{"compound": "a-InGaZnO4 (cooling rate 3 K/ps)", "system": "Zn atom (bonded to 4 O; to 5 O without the defect; 2.18 Å from the defect) at an O vacancy (charge +2; the missing O was bonded to 1 In, 1 Ga and 2 Zn; nearest metals Zn at 2.1 Å, Zn at 2.2 Å, Ga at 2.2 Å, In at 2.3 Å and Ga at 2.9 Å)", "method": "HSE06 on r²SCAN geometries", "remark": "such values missed their lab check; a learned potential made the glass", "zinc-67 quadrupolar coupling C_Q [MHz]": -22.3}
{"compound": "amorphous In-Zn oxide (In:Zn = 1:1)", "system": "Zn atom (bonded to 4 O; 3.85 Å from the defect) at interstitial H (charge +1; as a hydroxyl; nearest metals In at 2.5 Å, In at 2.7 Å, In at 2.7 Å, Zn at 2.8 Å and Zn at 2.9 Å)", "method": "HSE06 on r²SCAN geometries", "remark": "such values missed their lab check; a learned potential made the glass; includes a lasting rearrangement of the glass", "zinc-67 quadrupolar coupling C_Q [MHz]": 11.8}
{"compound": "amorphous mixed oxide of indium, gallium and zinc in the atomic proportions 1:1:2", "system": "Zn atom (bonded to 5 O; 3.68 Å from the defect) at interstitial H (charge -1; as H on metal; nearest metals Zn at 1.7 Å, Zn at 1.7 Å, Zn at 2.7 Å, In at 2.9 Å and Zn at 3.0 Å)", "method": "LAK on r²SCAN geometries", "remark": "such values missed their lab check; a learned potential made the glass; usually not the lowest form at this charge", "zinc-67 quadrupolar coupling C_Q [MHz]": 24.8}
{"compound": "amorphous mixed oxide of indium, gallium and zinc in the atomic proportions 2:1:1", "system": "Zn atom (neighbours O at 1.94, 2.01 and 2.03 Å; H at 1.67 Å; nearest metal In at 2.95 Å; 1.67 Å from the defect) at interstitial H (charge -1; as H on metal; nearest metals Zn at 1.7 Å, In at 2.0 Å, Ga at 2.7 Å, In at 3.2 Å and In at 3.3 Å)", "method": "HSE06 on r²SCAN geometries", "remark": "such values missed their lab check; a learned potential made the glass; usually not the lowest form at this charge; the sign means little, as η is near 1", "zinc-67 quadrupolar coupling C_Q [MHz]": -23.1, "EFG tensor asymmetry": 0.90}
{"compound": "amorphous In-Ga-Zn oxide (In:Ga:Zn = 10:1:1)", "system": "Zn atom (bonded to 4 O; 3.44 Å from the defect) at interstitial H (charge -1; as a hydroxyl; nearest metals In at 2.5 Å, In at 2.6 Å, In at 2.8 Å, In at 2.8 Å and Zn at 3.4 Å)", "method": "LAK on r²SCAN geometries", "remark": "such values missed their lab check; a learned potential made the glass; it may ionize in a larger cell; metals trap two of the electrons, and in HSE06 such forms are almost never as stable as charge +1; the sign means little, as η is near 1", "zinc-67 quadrupolar coupling C_Q [MHz]": -17.7}
{"compound": "amorphous mixed oxide of indium, gallium and zinc in the atomic proportions 4:2:3", "system": "Zn atom (bonded to 4 O; 2.30 Å from the defect) at interstitial H (charge +1; as a hydroxyl; nearest metals Zn at 2.3 Å, Zn at 2.4 Å, In at 2.7 Å, In at 2.8 Å and Ga at 2.9 Å)", "method": "r2SCAN", "remark": "such values missed their lab check; a learned potential made the glass; the structure isn't a minimum in HSE06; includes a lasting rearrangement of the glass", "zinc-67 quadrupolar coupling C_Q [MHz]": 12.2, "EFG tensor asymmetry": 0.51}
{"compound": "amorphous In-Zn oxide (In:Zn = 1:3)", "system": "Zn atom (neighbours O at 1.93, 1.96, 2.16 and 2.30 Å; H at 1.63 Å; nearest metal Zn at 2.55 Å; 1.63 Å from the defect) at interstitial H (charge -1; as H on metal; nearest metals Zn at 1.6 Å, Zn at 1.8 Å, Zn at 1.8 Å, Zn at 2.5 Å and Zn at 3.3 Å)", "method": "HSE06 on r²SCAN geometries", "remark": "such values missed their lab check; a learned potential made the glass; usually not the lowest form at this charge; the sign means little, as η is near 1", "zinc-67 quadrupolar coupling C_Q [MHz]": -23.8, "EFG tensor asymmetry": 0.97}
{"compound": "amorphous mixed oxide of indium, gallium and zinc in the atomic proportions 1:1:4", "system": "Zn atom (bonded to 5 O; to 4 O without the defect; 3.61 Å from the defect) at interstitial H (charge -1; as a hydroxyl; nearest metals Ga at 2.5 Å, Zn at 2.7 Å, In at 2.8 Å, Ga at 3.4 Å and Zn at 3.6 Å)", "method": "r2SCAN", "remark": "such values missed their lab check; a learned potential made the glass; metals trap two of the electrons, and in HSE06 such forms are almost never as stable as charge +1; includes a lasting rearrangement of the glass", "zinc-67 quadrupolar coupling C_Q [MHz]": 27.4, "EFG tensor asymmetry": 0.07}